Si, Se on a lattice site by r2SCAN with HSE06 band edges (remark: unreliable, as a larger cell changes the relaxation energy greatly) => average vibrational quantum for electron capture by a centre of charge +2 42 meV
2H-WSe2, La incorporated on the W sublattice by DD-RSH-CAM (remark: the carriers may be the host's own; not converged with the cell's size; unreliable, as a larger cell changes the relaxation energy greatly; this method missed its lab check on levels) => average vibrational quantum for electron capture by a centre of charge 0 19 meV
zinc-blende BP, Ta incorporated on the B sublattice by HSE06 (remark: a charge may not be stable; unreliable, as a larger cell changes the relaxation energy greatly) => average vibrational quantum for electron capture by a centre of charge +1 25 meV
GaAs, K incorporated on the Ga sublattice by r2SCAN with HSE06 band edges (remark: unreliable, as a larger cell changes the relaxation energy greatly) => ⟨ħω⟩ (h⁺ capture, initial q = -2) 14 meV
alpha-SnO (P4/nmm), Si on Sn's site by HSE06 (remark: an unsure finite-size correction; a less sure level; a charge may not be stable; unreliable, as a larger cell changes the relaxation energy greatly; this method missed its lab check on levels) => ⟨ħω⟩ (h⁺ capture, initial q = +1) 27 meV
Ge, Pt on a lattice site by HSE06 (remark: an unsure finite-size correction; unreliable, as a larger cell changes the relaxation energy greatly; this method missed its lab check on levels) => ⟨ħω⟩ (h⁺ capture, initial q = -1) 23 meV
AlSb (F-43m), N on Sb's site by r2SCAN+rVV10 with HSE06 band edges (remark: unreliable, as a larger cell changes the relaxation energy greatly) => ⟨ħω⟩ (h⁺ capture, initial q = -1) 32 meV
zinc-blende GeSi, Ba incorporated on the Si sublattice by HSE06 (remark: not converged with the cell's size; a charge may not be stable; unreliable, as a larger cell changes the relaxation energy greatly) => ⟨ħω⟩ (h⁺ capture, initial q = -1) 20 meV
zinc-blende InP (F-43m), Cr on In's site by r2SCAN+rVV10 with HSE06 band edges (remark: unreliable, as a larger cell changes the relaxation energy greatly; this method missed its lab check on levels) => average vibrational quantum for electron capture by a centre of charge +1 29 meV
cubic BAs, P incorporated on the B sublattice by r2SCAN with HSE06 band edges (remark: unreliable, as a larger cell changes the relaxation energy greatly) => average vibrational quantum for electron capture by a centre of charge +2 41 meV